Task: estimate the r2SCAN ΔSCF on r2SCAN+rVV10 geometries result for a C atom (bonded to 3 H and C) of intact adsorbed AlH3(NEtMe2) on pristine copper (111) substrate (areal coverage of 1.14 per square nanometer) (remark: its lab check passed, but had no case like this; at best metastable, as a reacted form is lower; the hole is probably overscreened in this small cell; a charge-transfer final state, so the main line may lie higher).
Answer: C 1s binding energy (referenced to the Fermi level, calibrated to one measured line) 286.05 eV

Task: estimate the RPBE ΔSCF on r2SCAN+rVV10 geometries result for a C atom (bonded to H, 2 C and Co; C-C 1.42 to 1.43 Å, C-Co 2.09 Å; one of 5 alike) of intact adsorbed CoCp2 on pristine ruthenium (0001) substrate (areal coverage of 0.99 per square nanometer) (remark: its lab check passed, but had no case like this; may be in another magnetic state; a charge-transfer final state, so the main line may lie higher).
Answer: C 1s binding energy (referenced to the Fermi level, calibrated to one measured line) 284.53 eV

Task: estimate the PBEsol ΔSCF on r2SCAN+rVV10 geometries result for a C atom (in C3H9Si; bonded to 3 H and Si; one of 3 alike) of the adsorbed product of the step Ge-H* + SiMe3(NMe2) → Ge-SiMe3* + HNMe2 on hydrogen-passivated Ge(111) surface with one H per outermost Ge atom (areal coverage of 0.80 per square nanometer) (remark: its lab check passed, but had no case like this; the product may have lower forms).
Answer: C 1s BE (vs. E_vac of the adsorbate-free surface, one-point calibration to experiment) 288.76 eV

Q: What does r2SCAN ΔSCF on r2SCAN+rVV10 geometries give for a C atom (in a molecule with no bond to the surface; bonded to H and 2 C; one of 2 alike) of intact adsorbed Pd(acac)2 on α-cristobalite SiO2(101) with 4.9 single silanols per nm² (coverage 0.61 per nm²) (remark: its lab check passed, but had no case like this)?
A: The C 1s BE (vs. E_vac of the adsorbate-free surface, one-point calibration to experiment) is 290.00 eV.

Q: What does r2SCAN ΔSCF on r2SCAN+rVV10 geometries give for a C atom (in C2H6In; bonded to 3 H and In; one of 2 alike) of the adsorbed product of the step InMe3 → InMe2* + Me* on pristine InAs(110) (areal coverage of 0.64 per square nanometer) (remark: its lab check passed, but had no case like this; the product may have lower forms)?
A: The C 1s BE (vs. E_vac of the adsorbate-free surface, one-point calibration to experiment) is 288.52 eV.

Q: What does PBEsol ΔSCF on r2SCAN+rVV10 geometries give for a C atom (in CH3; bonded to 3 H, and to Si of the surface; one of 2 alike) of reacted InMe3 (split into CH3In (on N) and 2 × CH3 (on Si)) on clean β-Si₃N₄(101̄0) slab (areal coverage of 0.76 per square nanometer) (remark: its lab check passed, but had no case like this; other products may be lower)?
A: The C 1s BE (vs. E_vac of the adsorbate-free surface, one-point calibration to experiment) is 290.37 eV.

Task: estimate the r2SCAN ΔSCF on r2SCAN+rVV10 geometries result for a C atom (in a molecule with no bond to the surface; bonded to 2 F and 2 C; one of 4 alike) of intact adsorbed octafluorocyclobutane on bare a-InGaZnO₄ surface (areal coverage of 0.86 per square nanometer) (remark: its lab check passed, but had no case like this; one small patch, and a learned potential made the glass).
Answer: C 1s BE (vs. E_vac of the adsorbate-free surface, one-point calibration to experiment) 296.39 eV

Q: What does RPBE ΔSCF on r2SCAN+rVV10 geometries give for a C atom (in C2H4; bonded to 3 H and C) of reacted GaEt3 (split into C2H5Ga (on Ta), C2H5 (on Ta), C2H4 (on Ta) and H (on Ta)) on pristine tantalum (110) substrate (areal coverage of 0.81 per square nanometer) (remark: its lab check passed, but had no case like this; other products may be lower)?
A: The C 1s binding energy (referenced to the Fermi level, calibrated to one measured line) is 285.01 eV.